Computed values

Crystal & System & Functional & Remark & Result \\
\hline
the reaction CH3CHCH2* → CH3CHCH* + H* on Mo(321) & - & rev-vdW-DF2 & this method missed its lab check & energy barrier for the surface reaction from the adsorbed initial state 0.69 eV; transition-state energy referenced to the vapour-phase reactant -1.08 eV \\
formation of C5H5* and SiI3* from cyclo[CH(SiI3)CHCHCHCH]* on PtSi(011) with Si termination (lattice constants b < a < c) & - & r²SCAN+rVV10//rev-vdW-DF2 & the same calculation in rev-vdW-DF2 missed its lab check & energy barrier for the surface reaction from the adsorbed initial state 1.48 eV; transition-state energy referenced to the vapour-phase reactant -1.25 eV \\
reaction cyclo[CH(SiH2)CHCHCHCH]* → (Cp)* + SiH2* on Si-terminated ZrSi2(021) (axes c < a < b) & - & RPBE//rev-vdW-DF2 & - & energy barrier for the surface reaction from the adsorbed initial state 0.62 eV \\
SiC_ad → C_ad + Si_ad on Al/Co-terminated CoAl(110) & - & rev-vdW-DF2 & this method missed its lab check & energy barrier for the surface reaction from the adsorbed initial state 0.37 eV \\
elementary step AlH(CH3)2Cl* + * → AlH(CH3)2* + Cl* on Al3Ti(110) with Al termination & - & RPBE//rev-vdW-DF2 & - & energy barrier for the surface reaction from the adsorbed initial state 0.18 eV \\
the reaction cyclo[CH(CH2CH3)CH2CH2CH2CH2]* → cyclo[C(CH2CH3)CH2CH2CH2CH2]* + H* on Si-terminated IrSi(011) (axes b < a < c) & - & optB88-vdW//rev-vdW-DF2 & the same calculation in rev-vdW-DF2 missed its lab check & energy barrier for the surface reaction from the adsorbed initial state 1.32 eV; transition-state energy referenced to the vapour-phase reactant 0.52 eV \\
elementary step SiI2OH* + * → SiIOH* + I* on Mo3Si(110) with Si termination & - & r²SCAN+rVV10//rev-vdW-DF2 & the same calculation in rev-vdW-DF2 missed its lab check & energy barrier for the surface reaction from the adsorbed initial state 0.16 eV \\
loss of fluorine from Al(N(CH3)2)2F* to form Al(N(CH3)2)2* and F* on aluminum-terminated Al3Ta(110) & - & r²SCAN+rVV10//rev-vdW-DF2 & the same calculation in rev-vdW-DF2 missed its lab check & energy barrier for the surface reaction from the adsorbed initial state 0.92 eV; transition-state energy referenced to the vapour-phase reactant -2.46 eV \\
the reaction CH3CH(CH3)OH* → CH3CH(CH2)OH* + H* on Ir(111) & - & RPBE//rev-vdW-DF2 & - & energy barrier for the surface reaction from the adsorbed initial state 0.91 eV; transition-state energy referenced to the vapour-phase reactant 0.95 eV \\
loss of one H atom from adsorbed CHCNH2 to the Ni/Si-terminated NiSi(111) surface, leaving CCNH2* and H* & - & r²SCAN+rVV10//rev-vdW-DF2 & the same calculation in rev-vdW-DF2 missed its lab check & energy barrier for the surface reaction from the adsorbed initial state 1.85 eV; transition-state energy referenced to the vapour-phase reactant -1.72 eV \\
reaction Si(CH3)2(N(C(CH3)(NCH3))(CH3))* → Si(CH3)(N(C(CH3)(NCH3))(CH3))* + CH3* on Cu(111) & - & RPBE//rev-vdW-DF2 & - & energy barrier for the surface reaction from the adsorbed initial state 1.37 eV \\
reaction Rh(acac)(cod)* → Rh(CH3C(O)CHC(CH2)O)(cod)* + H* on Rh(111) precovered with 10.2 Si per nm² & 1.57 nm² cell, acac: acetylacetonate, cod: 1,5-cyclooctadiene & r²SCAN+rVV10//rev-vdW-DF2 & the same calculation in rev-vdW-DF2 missed its lab check on clean surfaces' barriers; a bond is so stretched that an adsorbate may be little more than its pieces; an adsorbed state may be short-lived; the barrier may be far too high, as the path may not begin at the reactant's lowest pose; only an estimate, as no saddle converged; the slab's lower magnetic state isn't used & energy barrier for the surface reaction from the adsorbed initial state 1.25 eV \\